Simulation summary

- BaAg4S3 (R-3m, no. 166): r2SCAN+rVV10 density 6.26 g/cm³, energy above competing phases 42 meV/atom, cohesive energy 3.69 eV/atom
- Zr3Ni (Cmcm, no. 63), without spin polarization: r2SCAN meta-GGA volume 20 Å³ per atom
- Pt4BiAs4P2 (Cc, no. 9): r2SCAN meta-GGA volume 19 Å³ per atom
- K3SbI (C2/m, no. 12): HSE06 hybrid DFT computed band gap 0.7 eV
- HfAs2 (101) (Pnma, no. 62): r2SCAN meta-GGA surface energy 1.1 J/m²
- Zr3ICl2 (C2/m, no. 12): optB86b-vdW magnetic moment 0.0 μB per atom
- Sc2SnSe4 (Pnma, no. 62): r2SCAN+rVV10 density 5.14 g/cm³, energy above competing phases 33 meV/atom, cohesive energy 4.76 eV/atom
- NaCl-type ThS (100): GGA-PBE surface energy 0.9 J/m²